We ran GGA-PBEsol on the S_{N} defect in Hf2CN [P4/mmm, #123] (with 25% sulfur) and found that its density of states N(E) averaged over approximately EF ± 0.4 eV is 0.251 states/eV per atom.

When the Mo_{Re} (q = 0) defect in MoReS3Se [P3m1, #156] (24-atom supercell) is calculated with PBE+D3(BJ) (remark: doubtful: the cells may differ in a second way, such as a distortion that only some of them made, so their differences needn't come from the stated change), the density of states N(E) averaged over approximately EF ± 0.4 eV is 0.222 states/eV per atom.

When the Ag_{Ru} defect in LaRu2P2 [I4/mmm, #139] (with 10% silver) is calculated with r²SCAN, the density of states N(E) averaged over approximately EF ± 0.4 eV is 0.472 states/eV per atom.

We ran GGA-PBEsol on zinc-blende GaBi [F-43m, #216] and found that its density of states N(E) averaged over approximately EF ± 0.4 eV is 0.128 states/eV per atom.

We ran GGA-PBE on the V_{Pd} (q = 0) defect in BaPd2As2 [P2/m, #10] (30-atom supercell) and found that its density of states N(E) averaged over approximately EF ± 0.4 eV is 0.426 states/eV per atom.

When TiCuAl4 [I4/mmm, #139] is calculated with LDA (remark: doubtful), the density of states N(E) averaged over approximately EF ± 0.4 eV is 0.744 states/eV per atom.

When the In_{Sn} defect in α-SnO [P4/nmm, #129] (1/16 substitution) is calculated with optB88-vdW, the density of states N(E) averaged over approximately EF ± 0.4 eV is 0.092 states/eV per atom.

When O substituting for N in Zr2N [P42/mnm] (1 in 8) is calculated with GGA-PBEsol, the density of states N(E) averaged over approximately EF ± 0.4 eV is 0.502 states/eV per atom.

We ran GGA-PBE on the V_{Hf} (q = 0) defect (site 2 of 2) in ordered Hf0.5Zr0.5N [P-3m1, #164] (36-atom supercell) and found that its density of states N(E) averaged over approximately EF ± 0.4 eV is 0.272 states/eV per atom.

When the Co_{i} (q = 0) defect in Au5CoSn6 [P-3m1, #164] (36-atom supercell) is calculated with r²SCAN, the density of states N(E) averaged over approximately EF ± 0.4 eV is 0.450 states/eV per atom.

When Ti2CN [P4/mmm] is calculated with optB88-vdW, the density of states N(E) averaged over approximately EF ± 0.4 eV is 0.309 states/eV per atom.

We ran r²SCAN on Ta4CP3 [Pm-3m, #221] and found that its density of states N(E) averaged over approximately EF ± 0.4 eV is 0.523 states/eV per atom.

We ran PW91 on Cd2SSe [R-3m] (remark: doubtful) and found that its density of states N(E) averaged over approximately EF ± 0.4 eV is 0.123 states/eV per atom.

We ran r²SCAN on ordered Fe3Al0.5In0.5C [Fm-3m, #225] and found that its density of states N(E) averaged over approximately EF ± 0.4 eV is 0.717 states/eV per atom, its spin polarization near the Fermi level is -53.52 % and its largest single-site spin moment (m_max) is 2.077 Bohr magnetons.

We ran RPBE on Au2AgSn3 [P-6m2, #187] and found that its density of states N(E) averaged over approximately EF ± 0.4 eV is 0.343 states/eV per atom.

We ran GGA-PBEsol on Zr3NbC4 [R-3m, #166] and found that its density of states N(E) averaged over approximately EF ± 0.4 eV is 0.253 states/eV per atom.

When Sc substituting for Nb (3-fold site) in Ti3Nb3Al2C4 [P-3m1] (11.1% Sc) is calculated with GGA-PBE, the density of states N(E) averaged over approximately EF ± 0.4 eV is 0.352 states/eV per atom.

We ran BLYP on the Cu_{Mg} defect in Mg2Pb [Fm-3m, #225] (1/16 substitution) and found that its density of states N(E) averaged over approximately EF ± 0.4 eV is 0.156 states/eV per atom.

We ran optB88-vdW on Pb substituting for Nb (site 1 of 3) in HfTa2Nb3N6 [Pm] (1 in 6) and found that its density of states N(E) averaged over approximately EF ± 0.4 eV is 0.290 states/eV per atom.

When TiTaAl6 [P4/mmm] is calculated with GGA-PBEsol, the density of states N(E) averaged over approximately EF ± 0.4 eV is 0.313 states/eV per atom.

When CuGaI2Br2 [C2/m] is calculated with PBE+D3(BJ), the density of states N(E) averaged over approximately EF ± 0.4 eV is 0.368 states/eV per atom.

We ran revPBE on Ti3TaSi8 [Cm, #8] and found that its density of states N(E) averaged over approximately EF ± 0.4 eV is 0.358 states/eV per atom.

We ran r²SCAN on the Al_{Si} defect (site 1 of 2) in TaSiC2 [P3m1, #156] (1/8 substitution) and found that its density of states N(E) averaged over approximately EF ± 0.4 eV is 0.180 states/eV per atom.

When FeCo [Pm-3m, #221] is calculated with GGA-PBE (remark: doubtful), the density of states N(E) averaged over approximately EF ± 0.4 eV is 0.694 states/eV per atom and the spin polarization near the Fermi level is -54.44 %.

When BiTaS4 [Cm, #8] is calculated with LDA (remark: doubtful), the density of states N(E) averaged over approximately EF ± 0.4 eV is 0.238 states/eV per atom.

We ran r²SCAN on L12 ScAl3 and found that its density of states N(E) averaged over approximately EF ± 0.4 eV is 0.300 states/eV per atom.

We ran GGA-PBEsol on Ba2FeNbO6 [P4/mmm] (remark: not the ground state) and found that its density of states N(E) averaged over approximately EF ± 0.4 eV is 0.229 states/eV per atom, its spin polarization near the Fermi level is -37.01 % and its largest single-site spin moment (m_max) is 3.314 Bohr magnetons.

We ran GGA-PBEsol on Th2Co3Au [P-6m2, #187] and found that its density of states N(E) averaged over approximately EF ± 0.4 eV is 1.143 states/eV per atom, its spin polarization near the Fermi level is -2.35 % and its largest single-site spin moment (m_max) is 0.788 Bohr magnetons.

When the H_{i} (q = 0) defect in hexagonal ReB2 (24-atom supercell) is calculated with LDA, the density of states N(E) averaged over approximately EF ± 0.4 eV is 0.191 states/eV per atom.

We ran r²SCAN on Sn substituting for Mo (site 2 of 2) in delta-MoN [P63mc] (12.5% Sn) and found that its density of states N(E) averaged over approximately EF ± 0.4 eV is 0.451 states/eV per atom.

We ran r²SCAN on AuAg9Bi2 [Cmmm, #65] and found that its density of states N(E) averaged over approximately EF ± 0.4 eV is 0.286 states/eV per atom.

When TiIn3O6 [R3] is calculated with GGA-PBE (remark: doubtful), the density of states N(E) averaged over approximately EF ± 0.4 eV is 0.285 states/eV per atom and the spin polarization near the Fermi level is 35.77 %.